1. reactant complex of the gas-phase reaction Ti(N(CH3)2)4 + SiH(NH2)3 → TiH(N(CH3)2)3 + Si(NH2)3(N(CH3)2), singlet; second reactant: a molecular model of a hydride on nitride; surface modeled: silicon nitride: ωB97M-V//ωB97X-D3(BJ) (remark: not checked against measurements) H − H(separated reactants) at 298 K -10.2 kJ/mol
2. reactant complex of the gas-phase reaction Si(CH3)3(N(CH3)2) + Si(O)(OSiH3)2 → Si(CH3)3(OSi(OSiH3)2(N(CH3)2)), singlet; second reactant: a molecular model of a silanone, which is an Si=O; surface modeled: silica: ωB97M-V//ωB97X-D3(BJ) (remark: not checked against measurements) H − H(separated reactants) at 298 K -178.4 kJ/mol
3. product complex of the gas-phase protolysis Pt(MeCp)(CH3)3 + HCl → Pt(CH3)3Cl + MeCpH, singlet; MeCpH: 1-methylcyclopentadiene: PBE0-D3(BJ)//ωB97X-D3(BJ) (remark: not checked against measurements) H − H(separated reactants) at 298 K -31.6 kJ/mol
4. initial complex formed between MoCl4 and SiH4 in the gas phase before the oxidative-addition step that yields MoH(SiH3)Cl4, spin multiplicity 3: r2SCAN-D4//ωB97X-D3(BJ) (remark: not checked against measurements) H − H(separated reactants) at 298 K -6.0 kJ/mol
5. post-reaction complex of the ligand exchange AlCl3 + Al(CH3)3 → Al(CH3)Cl2 + Al(CH3)2Cl in the gas phase, in the singlet electronic state: r2SCAN-D4//ωB97X-D3(BJ) (remark: not checked against measurements) H − H(separated reactants) at 298 K -166.5 kJ/mol
6. intermediate formed when MoF5 undergoes gas-phase ligand exchange with Al(CH3)3 to yield Mo(CH3)F4 and Al(CH3)2F, doublet, with both the old and the new bonds, off the path: ωB97M-V//ωB97X-D3(BJ) (remark: not checked against measurements) H − H(separated reactants) at 298 K -142.7 kJ/mol
7. WF6···SiH3 pre-reaction complex for gas-phase abstraction leading to WF5 + SiH3F, multiplicity = 2: ωB97M-V//ωB97X-D3(BJ) (remark: not checked against measurements; strong spin-orbit coupling is left out) H − H(separated reactants) at 298 K 0.5 kJ/mol
8. HfCl4···SiH3 pre-reaction complex for gas-phase abstraction leading to HfCl3 + SiH3Cl, multiplicity = 2: r2SCAN-D4//ωB97X-D3(BJ) (remark: not checked against measurements; strong spin-orbit coupling is left out) H − H(separated reactants) at 298 K -23.2 kJ/mol
9. reactant complex of the gas-phase ligand exchange SiH3N(CH3)2 + AlH3 → SiH4 + AlH2(N(CH3)2), in the singlet electronic state: ωB97M-V//ωB97X-D3(BJ) (remark: not checked against measurements) H − H(separated reactants) at 298 K -113.0 kJ/mol
10. product complex of the gas-phase protolysis Ir(C2H4)2Cp + HI → Ir(C2H4)2I + CpH, in the singlet electronic state: ωB97M-V//ωB97X-D3(BJ) (remark: not checked against measurements) H − H(separated reactants) at 298 K -42.9 kJ/mol
11. initial complex formed between Rh(CH2CHCH2)(CO) and HCl in the gas phase before the oxidative-addition step that yields RhH(CH2CHCH2)Cl(CO), in the singlet electronic state: PW6B95-D3(BJ)//ωB97X-D3(BJ) (remark: not checked against measurements) H − H(separated reactants) at 298 K -51.1 kJ/mol
12. product complex of the gas-phase reaction Hf(N(CH3)2)3Cp + SiH(NH2)3 → HfH(N(CH3)2)2Cp + Si(NH2)3(N(CH3)2), singlet; second reactant: a molecular model of a hydride on nitride; surface modeled: silicon nitride: PW6B95-D3(BJ)//ωB97X-D3(BJ) (remark: not checked against measurements) H − H(separated reactants) at 298 K -38.1 kJ/mol